First-principles data

Formula, Symmetry, Case, Theory, Remark, Result, experimental value
SnGa₂Mn₅, "I4̄m2, tetragonal", -, DFT (PBEsol), not the ground state, net spin moment 0.00 μB/atom, -
Be₂GeSiSb₄, "I4̄, tetragonal", -, r2SCANh, -, "calculated direct gap E_g,dir 1.171 eV", -
Cr₅B₃, "I4/mcm, tetragonal", -, r2SCAN meta-GGA, -, cell length a 5.410 Å; lattice parameter c 9.862 Å; ρ_calc 6.729 g/cc; mean NN distance 2.076 Å; min. B–1NN distance 1.806 Å; maximum first-shell bond length around boron 2.465 Å, a = 5.46 Å (Cr5B3 type)
LaTa2Ge2, I4/mmm, +1.5% biaxial strain in the (100) plane, PET-OMAD-S (machine-learned potential), -, cell volume per atom 20.5 Å³ per atom, -
Mg4Pt2PdIn, R-3m, -, r2SCAN meta-GGA, -, incompressibility 101 GPa, -
Sc3Ga2Al2N7, R3m, +1.2% uniaxial strain along [11-20], PET-OMat-S+D3(BJ) (machine-learned potential), -, ΔE vs. the undeformed cell 1.574 meV per atom; uniaxial normal stress (compression negative) 4.247 GPa, -
Gd4BiSbO4, P4/mmm, -, HISS, -, net spin moment 2.80 μB/atom, -
Cd2SnS3, C2/m, C2/m order, MACE-MPA-0 (machine-learned potential), -, cell volume per atom 22.4 Å³ per atom, -
Cu₇Fe, "Fm3̄m, cubic", -, MACE-MPA-0 (machine-learned potential), -, shear modulus (VRH average) 45.27 GPa; E_VRH 121.9 GPa; stiffness matrix element C11 158.7 GPa; stiffness matrix element C12 119.5 GPa; stiffness matrix element C44 78.50 GPa; Hill-averaged Poisson ratio 0.347, -
Pb₄SbBr₅, "C2/m, monoclinic", -, HSE06 hybrid DFT, -, cell volume per atom 38.4 Å³ per atom, -
C7H5NS5, P-1, -0.5% uniaxial strain along [100], r2SCAN+D3(BJ), -, ΔE vs. the undeformed cell 0.048 meV per atom; uniaxial normal stress (compression negative) -0.264 GPa, -
1T-palladium diselenide, "P3̄m1, trigonal", -2.4% uniaxial strain parallel to [0001], r2SCAN meta-GGA, -, mean ε_trans 0.433 %, -
Hg₂MgTe₃, "P3̄m1, trigonal", -, r2SCAN meta-GGA, -, heat of formation -0.31 eV atom⁻¹, -
SrLaZn2Si2, P-3m1, +0.75% biaxial strain in the (0001) plane, r2SCAN meta-GGA, -, (0001) out-of-plane strain -0.472 %, -
SnInMgSb, "P4mm, tetragonal", -0.75% uniaxial strain parallel to [001], PET-MAD-S 1.6 (machine-learned potential), -, cell volume per atom 25.4 Å³ per atom, -
Ru₂CoSb, "Fm3̄m, cubic", biaxially strained by +3% in the (111) plane, HSE06 hybrid DFT, -, net spin moment 0.57 μB/atom, -
ScHf2Fe9, R-3m, +3% biaxial strain in the (0001) plane, PET-OMat-S (machine-learned potential), -, ΔE vs. the undeformed cell 18.51 meV per atom; mean in-plane stress (negative in compression) 7.123 GPa, -
Al₃Co₂Nb₃, "P6̄2m, hexagonal", -, DFT-LDA, -, mean density of states in a window of roughly ±0.2 eV centred on E_F 1.060 states/eV per atom; maximum local spin moment 0.000 μB, -
MgGeAl2In2Te8, Cm, -, MS-B86bl, -, mean density of states in a window of roughly ±0.4 eV centred on E_F 0.173 states/eV per atom, -
B₇N₅P₂, "R3m, rhombohedral", -, optPBE-vdW, doubtful: it includes the strain energy of another functional's geometry, heat of formation -0.60 eV atom⁻¹, -
Cu₄Co₄Ru, "I4/mmm, tetragonal", -, r2SCAN meta-GGA, -, net spin moment 1.02 μB/atom, -
GaLuSc₆O, "F4̄3m, cubic", at the lattice parameters of Y₆LuGaO, HSE06 hybrid DFT, -, mean density of states in a window of roughly ±0.2 eV centred on E_F 0.506 states/eV per atom, -
Ni₂AgIO₆, "R3, rhombohedral", biaxially strained by -1% in the (0001) plane, DFT (PBEsol), not the ground state, net spin moment 0.40 μB/atom, -
BaRbCl₃, "R3̄, rhombohedral", -, DFT (PBEsol), -, calculated E_gap 5.23 eV, -